When initially bare GaAs(110), after adsorbing 4.4 HCl per nm² (1.35 nm² cell) is calculated with HSE06//r2SCAN+rVV10 (remark: r2SCAN+rVV10 missed its lab check on level shifts), the E_HOMO of the slab's top half (vs. vacuum level) is -6.47 eV and the LUMO energy of the top half of the slab with respect to the vacuum level is -4.46 eV.

We ran r2SCAN+rVV10 on initially clean α-Al2O3(1-102) after 1:2 replacement of oxygen by chlorine (6.6 O nm⁻² replaced) (surface area of 1.22 nm² per cell) (remark: a rebuilt layer, which a real surface needn't reach) and found that its E_HOMO of the slab's top half (vs. vacuum level) is -8.26 eV and its LUMO energy of the top half of the slab with respect to the vacuum level is -2.85 eV.

We ran HSE06//r2SCAN+rVV10 on 4H-SiC(000-1) with one H on each top C atom, after adsorbing 4.1 H per nm² (surface area of 0.98 nm² per cell) (remark: a rebuilt layer, which a real surface needn't reach; on the hexagonally stacked one of this polytype's two terraces; r2SCAN+rVV10 missed its lab check on level shifts) and found that its E_HOMO of the slab's top half (vs. vacuum level) is -4.93 eV and its LUMO energy of the top half of the slab with respect to the vacuum level is -1.43 eV.